Computed values

According to transition-state theory on RPBE with r2SCAN+rVV10's prefactor, a single Cu adatom on Cu(100) with Sb in a quarter of its top layer (remark: not checked against measurements; the adatom is metastable, as it's lower once it enters or rearranges the surface; the added element's arrangement is assumed; the prefactor is assumed, and may be tenfold off) has a per-path rate constant for adatom exchange with a surface atom at 25 °C of 6e+09 s⁻¹, a per-path rate constant for adatom exchange with a surface atom at 100 °C of 2.2e+10 s⁻¹ and a per-path rate constant for adatom exchange with a surface atom at 250 °C of 9.5e+10 s⁻¹.